Computed values

Al9NiTi2 (P-1) by DFT (r2SCAN) → volume 15 Å3/atom
MgPdSn2Sr (F222) by mBEEF → density of states within about 0.4 eV of the Fermi energy 0.416 states/eV per atom
hcp cobalt by HSEsol (remark: doubtful: the result may have an error that comes from the set-up or the analysis) → wavenumber of the lowest-lying optical phonon at the Brillouin zone centre (negative if imaginary) -667.5 cm⁻¹
BaNi (P6_3/mmc) by MACE-MPA-0 (machine-learned potential) → compression modulus 33 GPa
Al4PAs2Sb (I-42m), +2% uniaxial strain along [100] by DFT (r2SCAN) (remark: without LO-TO splitting) → highest-frequency Γ mode without LO–TO splitting 406 cm⁻¹
LaO4Sr (Cm), (100) biaxial strain, ε = +0.75% by hybrid DFT (HSE06) (remark: without LO-TO splitting) → highest-frequency Γ mode without LO–TO splitting 1206 cm⁻¹
STeW (P3m1) by rVV10 (remark: without LO-TO splitting) → highest-frequency Γ mode without LO–TO splitting 343 cm⁻¹
AlAs3Ga4Sb2 (Cm) by PET-OMAD-S (machine-learned potential) → enthalpy of formation -0.2 eV per atom
Au3Zr2 (P4/nmm) by MS-PBEl → calculated energy band gap 0.0 eV
Li3Sc3Ag3Al2Ga (Imm2), -1% biaxial strain in the (001) plane by PET-MAD-S 1.6 (machine-learned potential) (remark: without LO-TO splitting) → highest-frequency Γ mode without LO–TO splitting 390 cm⁻¹
Mg2CdHgS2Se2 (Pmm2), +3% biaxial strain in the (010) plane, other dimensions held by DFT (r2SCAN) (remark: without LO-TO splitting) → highest-frequency Γ mode without LO–TO splitting 294 cm⁻¹
Mo2TaV (Cmmm) by HISS → density of states within about 0.2 eV of the Fermi energy 0.616 states/eV per atom, avg. Fermi velocity vF 5.994 10⁵ m/s
Ir2La (Fd-3m) by hybrid DFT (HSE06) (remark: without LO-TO splitting) → highest-frequency Γ mode without LO–TO splitting 191 cm⁻¹
CaF6Rb2Zn (Fm-3m) by DFT (PBEsol) → calculated energy band gap 5.4 eV
Li4TiSnO6 (C2/m) by DFT (PBEsol) (remark: doubtful) → electron effective mass 0.91 m₀
AsB4GaP3Sb (P1) by DFT (PBEsol) (remark: doubtful) → electron effective mass 0.31 m₀